Computed values

Crystal; System; Functional; Remark; Boron-11 hyperfine tensor eigenvalue closest to zero [MHz]; Boron-11 HFC principal value (second largest in magnitude) [MHz]; Largest-magnitude principal value of the ¹¹B hyperfine tensor [MHz]; Part of the ¹¹B hyperfine constant a_iso due to core-electron spin polarization [MHz]
hexagonal boron nitride; complex of nitrogen on the boron site and boron on the nitrogen site, at the measured lattice, charge -1, spin 1/2, about C1 symmetry, nucleus: B with 2 N at 1.38 to 1.47 Å and 1 B at 1.60 Å, 1.6 Å from the atom with the most spin; hybrid DFT (HSE06); "this charge is never the stable one; in a test radical the isotropic part was over 25% off the all-electron value"; -20.9; -22.4; 27.8; -21.7